Calculated properties

We ran HISS on a dangling bond on an As atom back-bonded to two Ga atoms close to the As-terminated GaAs(001)/Al2O3 interface (0.7 Å into the GaAs from interface 1, the upper As-terminated (001) face of GaAs against Al2O3, total charge 0, reaction: As• + H2 → As-H + H) (remark: one path at one site in one model; the released atom ends up bonded, not free; not checked against measurements) and found that its E_IS relative to neutral DB + H2(g) is 0.17 eV and its reaction energy for infinitely separated reactants and products is 1.61 eV.

When a Si atom (in Br2Si; bonded to 2 Br, and to O and Ru of the surface) of reacted SiBr4 (split into Br2Si (on O and Ru) and 2 × Br (on Ru)) on Ru(0001), with a quarter layer of O in hcp hollows (2×2) (coverage 0.99 per nm²) is calculated with r2SCAN ΔSCF on r2SCAN+rVV10 geometries (remark: its lab check passed, but had no case like this; other products may be lower), the Si 2p3/2 core-level binding energy relative to E_F (calibrated against one experimental peak) is 100.43 eV.

When a Zn atom (neighbours O at 1.90, 1.95, 2.06 and 2.08 Å; nearest metal Ga at 2.73 Å) in amorphous In-Ga-Zn oxide (In:Ga:Zn = 1:2:1) (defect-free, quenched sample 4) is calculated with r2SCAN meta-GGA (remark: not checked against measurements; a learned potential made the glass), the initial-state Zn 1s core-level binding energy shift relative to the Zn average in the defect-free film is 0.16 eV.

When an O–vacancy defect pair (O_C–V_Si) in 4H-SiC (4H polytype, charge state 0, S = 1, at the hexagonal C and quasi-cubic Si sites, approximately Cs symmetry) is calculated with HSE06 hybrid DFT, the spin population summed over all C atoms is 1.88 electrons, the spin population summed over all O atoms is 0.00 electrons and the spin population summed over all Si atoms is 0.11 electrons.

We ran r2SCAN meta-GGA on the asymmetric 54.0° grain boundary (-2 -11 8)/(-4 -1 2) (Σ63) in fluorite CoSi2 (remark: may depend on the cell's size) and found that its V_xs/A is 0.17 Å, its min. Si-Si interatomic distance, d_min is 2.33 Å, its minimum Si-Co internuclear distance is 2.17 Å and its min. Co-Co interatomic distance, d_min is 2.41 Å.

We ran LAK on r2SCAN geometries on a Ga atom (bonded to 4 O at 1.79 to 1.86 Å) in amorphous In-Ga-Zn-O (In:Ga:Zn = 1:1:4) (quenched sample no. 4, free of defects) (remark: such values missed their lab check; a learned potential made the glass) and found that its ⁷¹Ga quadrupolar coupling constant C_Q is 13.2 MHz.

When gaseous OCH2CF3⁻ (singlet, anion of: 2,2,2-trifluoroethoxyl radical) is calculated with ωB97X-D3(BJ), the E_ZPE is 1.169 eV, the lowest harmonic vibrational wavenumber is 131 1/cm and the highest harmonic frequency is 2700 1/cm.

When the gas-phase dissociation MoCpCl(CO)3⁻ → MoCpCl(CO)2⁻ + CO is calculated with ωB97M-V//ωB97X-D3(BJ) (remark: not checked against measurements), the fragmentation energy at 0 K is 0.51 eV.

When the reaction N-H* + HfCp2Cl2 → N-Hf(C5H5)2Cl* + HCl (HfCp2Cl2 = dichlorobis(cyclopentadienyl)hafnium) on amorphous Si3N4 with 4.3 NH2 and 4.3 NH per nm² (1.16 nm² cell) is calculated with r2SCAN+rVV10 (remark: this method missed its lab check on barriers; its edge-sharing tetrahedra may be unusually reactive; one patch of a glass that a learned potential made; the adsorbed and transition states count from slightly different forms of the surface; the slab has a lower form), the activation barrier relative to the adsorbed state is 0.95 eV.

When a vacancy–H defect pair (V_Ga–H_i) in GaN (charge -1, C1 but nearly Cs symmetry, local vibrational mode: the 2nd highest of 4, a bend or wag of H across its bond to N) is calculated with r2SCAN meta-GGA, the harmonic frequency ω is 1053 1/cm, the harmonic vibrational frequency of the deuterated defect (H → D) is 791 1/cm and the harmonic frequency ω with nitrogen-15 substituted for one nitrogen-14 atom at a distance of 1.03 Å from the defect's hydrogen is 1051 1/cm.

We ran ωB97M-V//ωB97X-D3(BJ) on the gas-phase dissociation Hf(vinyl)Cl3⁺ → HfCl3 + C2H3⁺ (remark: not checked against measurements) and found that its fragmentation energy at 0 K is 2.76 eV.

We ran r2SCAN+rVV10 with PBEsol's Born charges and ε∞ on rutile-structured TiO2 with 1 gallium substituted for titanium and 1 interstitially incorporated hydrogen per 8 formula units (lowest-energy configuration found, relaxed to zero stress, space group P1, ideal rutile axes with a ≤ b, single domain at 0 K and constant strain) (remark: this method missed its lab check; the cell is polar, so this may be a frozen ferroelectric's response; undoped rutile TiO2 comes out much too soft) and found that its dielectric constant along b between fields of ±1 MV/cm is 122, its b-axis induced polarization at E = 1 MV/cm (stiffer bias polarity) is 9.41 μC cm⁻², its stored energy density ∫E dP from 0 to 1 MV/cm along b, on the stiffer side of the P–E curve is 4.52 J/cm³, its induced polarisation along the b axis at 1 MV/cm (softer polarity) is 11.95 μC cm⁻² and its b-axis energy storage density (ESD) at 1 MV/cm in the softer sense is 5.18 J/cm³.

When O2 adsorbed on the amorphous SiO2 surface carrying 4.1 OH per square nanometre (molecular adsorption, coverage 0.69 nm⁻²) is calculated with rev-vdW-DF2//r2SCAN+rVV10 (remark: the same calculation in r2SCAN+rVV10 missed its lab check; one small patch, and a learned potential made the glass; the surface is metastable, as it has a lower form), the electronic adsorption energy ΔE_ads, exothermic negative is -0.18 eV.

When the gas-phase insertion MoCl5 + SiCl2 → Mo(SiCl3)Cl4 is calculated with ωB97X-D3(BJ), the net atomic charge of Mo in the product from Hirshfeld population analysis is 0.51 e and the net atomic charge of Si in the product from Hirshfeld population analysis is 0.23 e.

When an O atom (bonded to 1 In and 2 Ga at 1.83 to 2.30 Å) in amorphous In-Ga-Zn-O (In:Ga:Zn = 1:3:2) (quenched sample no. 3, free of defects) is calculated with r2SCAN with semicore states (remark: such values missed their lab check; a learned potential made the glass), the C_Q(¹⁷O) is -2.77 MHz.

We ran B2GP-PLYP-D3(BJ)//ωB97X-D3(BJ) on the gas-phase dissociation Sn(SiH3)4 → Sn(SiH3)3 + SiH3 (remark: not checked against measurements) and found that its D_0 is 2.75 eV.